DFT results

formula, space group, system, method, remark, substitutional energy [eV]
Co2FeSi, No. 225, "Sb_Si center, 1 of 8 replaced", PBEsol, -, 2.3
Li2NbO3, No. 12, "Sb_Nb center, 1 of 6 replaced", r2SCAN+D3(BJ), -, 5.0
Ba2LaPd4Sn3, No. 21, "Ca_Ba center, 1 of 6 replaced", r2SCAN, -, 0.3
BaRhAl6, No. 123, "Tl_Al center (next to 5 Al), 1 of 24 replaced", PBEsol, -, 0.1
Heusler MnCo2Si, -, "Ge_Mn center, 1 of 8 replaced", MACE-MPA-0 (machine-learned potential), -, 0.6
Ta2WGe6, No. 21, "Bi_Ge center (next to 5 Ge, 2 Ta and 3 W), 1 of 24 replaced", HSE06, doubtful: it includes the strain energy of another functional's geometry, 2.5
chalcopyrite MgGeP2, -, "Ag_Mg center, 1 of 10 replaced", HSE06, doubtful: it includes the strain energy of another functional's geometry, 2.3
β-ZnP2, -, "Al_Zn center (site 1 of 2), 1 of 8 replaced", PBEsol, -, 0.3
In5N2PAs2, No. 8, "Sb_As center, 1 of 6 replaced", AM05, doubtful: it includes the strain energy of another functional's geometry, 0.7
Ba2TaRuO6, No. 225, "In_Ta center, 1 of 4 replaced", PBEsol, -, 5.8
PtZn3, No. 59, "Au_Pt center, 1 of 8 replaced", N12, doubtful: it includes the strain energy of another functional's geometry, 1.0
infinite-layer SrCuO2, -, "substitutional vanadium on the Sr site, 1 of 8 replaced", r2SCAN, doubtful: it includes the strain energy of another functional's geometry, 2.0
BaPt2Zn4, P42/mnm, "Pd substituting for Pt, 1 in 8", PET-OMAD-S (machine-learned potential), -, 0.2
La2AgCu4Ge3, No. 115, "Zn_Ge center (4-fold site), 1 of 12 replaced", r2SCAN+SOC, doubtful: it includes the strain energy of another functional's geometry, 0.5
CuH6N2Br, No. 15, "Zn_Cu center, 1 of 4 replaced", HSE06+D3(BJ), doubtful: it includes the strain energy of another functional's geometry, 1.6
rhombohedral UCdO4, -, "Ag_Cd center, 1 of 4 replaced", PET-OMat-S (machine-learned potential), -, 2.6